Compound; Symmetry; Theory; Mean Bader basin volume (Y) [Å³]; Mean Bader basin volume (Co) [Å³]; Mean Bader basin volume (Al) [Å³]
Y₃Co₃Al; Cmcm, #63; DFT (r2SCAN); 17.1; 23.1; 15.9